First-principles data

compound, case, theory, remark, result
amorphous Ta2O5 with 4.7 OH per nm², "reaction O-H* + O-Ti(OiPr)3* → (O)2Ti(OiPr)2* + iPrOH (later ligand exchange; following O-H* + Ti(OiPr)4 → O-Ti(OiPr)3* + iPrOH; the grafted Ti is bonded to two O and one OH of the surface), 1.27 nm² cell", r²SCAN+rVV10, "this method missed its lab check on barriers; one patch of a glass that a learned potential made; the path ends above the lowest product, and the step's own rise may be far lower", "ΔE‡_overall, largest rise from any state to a subsequent one, desorption step included 1.90 eV"
Re(0001) with a terrace Br density of 3.8 per nm², "etch step *ReBr3 + *Br → ReBr4(g) (the Re is an adatom, and takes Br from the terrace), cell area 1.05 nm²", RPBE//r²SCAN+rVV10, not checked against measurements; other bonds change too; the open-shell product is less sure, "max_(i<j) (E_j − E_i) along the reaction path, including desorption 3.77 eV"
"hydroxylated α-cristobalite SiO2(101) (single silanols, 4.9 OH/nm²)", "reaction O-H* + LaCp3 → O-La(C5H5)2* + CpH (first ligand exchange), simulation cell of area 1.63 nm²", rev-vdW-DF2//r²SCAN+rVV10, "r2SCAN+rVV10 missed its lab check on barriers; the path ends above the lowest product, and the step's own rise may be far lower", "effective activation barrier E_eff (maximum height of any state above any preceding state, desorption included) 1.18 eV"
inward oxygen diffusion at ZrSi2(021) (Si-terminated), "axes c < a < b, 9.8×10¹⁴ O atoms/cm² adlayer (6 per cell), weakest-bound atom, others on the surface, most stable surface site → most stable site ≤ 2.58 Å deep", RPBE on rescaled rev-vdW-DF2 geometries, "not checked against measurements; magnetic, but relaxed without spin", overall barrier height excluding zero-point energy 0.94 eV
ZnF2(110) facet, "ligand transfer F* + AlCl(CH3)2 → CH3* + AlFCl(CH3), which hands CH3 to a top Zn atom (originally bonded to 5 F; already with 1 CH3 in place of as many F), cell area 1.65 nm²", RPBE//r²SCAN+rVV10, r2SCAN+rVV10 missed its lab check on barriers; a higher saddle may lie on the way; a lower path may exist; other bonds change too; the barrier may be largely the molecule's release from another site; the ligand ends on another atom, "max_(i<j) (E_j − E_i) along the reaction path, including desorption 1.82 eV"
inward diffusion of C at the Ru(10-11) surface, "1.5 C atoms/nm², from its most stable site on the surface to that up to 2.15 Å deep", RPBE on rescaled rev-vdW-DF2 geometries, the same calculation in rev-vdW-DF2 missed its lab check, overall barrier height excluding zero-point energy 1.63 eV
"Ge(110), with one F on each top Ge atom", "etch step (*Ge)GeF3 + F(g) → *Ge• + GeF4(g) (F• breaking the last Ge-Ge back bond; once the site has reacted with 2 F2), 1.36 nm² cell", RPBE//r²SCAN+rVV10, r2SCAN+rVV10 missed its lab check on barriers; no saddle was found; other bonds change too; semilocal DFT tends to lower or remove radicals' barriers, "max_(i<j) (E_j − E_i) along the reaction path, including desorption 0.00 eV"
hydroxyl-covered monoclinic ZrO2(001) bearing 7.5 μ-OH per nm², "etch step *Zr + *OH + HF(g) + H2O(g) → *Zr-F + H2O(g) + H2O(g) (HF turning OH into H2O, with H2O as the proton's relay), in-plane cell area of 1.07 nm²", RPBE//r²SCAN+rVV10, not checked against measurements; a better way to the gas may need less; the barrier may be largely the molecule's release from another site, "ΔE_overall (maximum of later-state minus earlier-state energy, incl. desorption) 0.41 eV"
near-surface F out-diffusion in Ti(0001), "absorbed F (up to 2.15 Å deep) to adsorbed, each in its lowest-energy site, 1.9 atoms/nm²", BEEF-vdW on rescaled rev-vdW-DF2 geometries, "not checked against measurements; magnetic, but relaxed without spin", overall barrier height excluding zero-point energy 0.14 eV
amorphous HfO2 with 6.7 F per nm², "ligand transfer F* + Ga(CH3)3 → CH3* + GaF(CH3)2, which hands CH3 to a top Hf atom (originally bonded to 5 F and 1 O), 1.19 nm² cell", r²SCAN+rVV10, "this method missed its lab check on barriers; a higher saddle may lie on the way; a lower path may exist; a more strongly bound state lies off this path; one patch of a glass that a learned potential made; the barrier may be largely the molecule's release from another site; the saddle may be that of another motion; the surface is metastable, as it has a lower form", "max_(i<j) (E_j − E_i) along the reaction path, including desorption 1.98 eV"
hydroxylated α-Al2O3(0001) surface bearing 15.3 bridging OH per nm², "reaction OH* + H2O2 → OOH* + H2O (surface group's replacement), simulation cell of area 1.37 nm²", HSE06-D3(BJ)//r²SCAN+rVV10, "not checked against measurements; a lower path may exist; the path ends above the lowest product, and the step's own rise may be far lower; the product isn't quite the equation's", "effective activation barrier E_eff (maximum height of any state above any preceding state, desorption included) 3.08 eV"
inward diffusion of N at the Sc-terminated ScSi(010) surface, "axes c < a < b, the most weakly bound atom of an adsorbed layer of 10.3 N atoms/nm² (6 per cell), with the others left on the surface, from its most stable site on the surface to that up to 2.15 Å deep", BEEF-vdW on rescaled rev-vdW-DF2 geometries, not checked against measurements, overall barrier height excluding zero-point energy 1.62 eV